crystal, space group, system, functional, remark, E_f [eV]
Zr6PtPd, No. 200, "neutral zirconium antisite on the platinum site, 32-atom cell, from the pure elements", r2SCAN, -, 3.31
Ga5Al3P2As6, No. 6, "neutral vacant aluminum site (site 1 of 3), 32-atom cell, from the pure elements", PBEsol, doubtful, 3.70